compound & system & theory & remark & desorption energy E$_{des}$ of the volatile product [eV] \\
\hline
Cl-terminated α-cristobalite SiO$_{2}$(101) (4.9 Cl nm⁻²) & etch step (*O)2SiCl2 + HCl(g) + H2O(g) → (*O)SiCl3 + *OH + H2O(g) (HCl breaking the Si-O back bond, with H2O as the proton's relay; once the site has reacted with 1 HCl), 1.63 nm² cell & r2SCAN+rVV10 & not checked against measurements; a better way to the gas may need less & 0.60 \\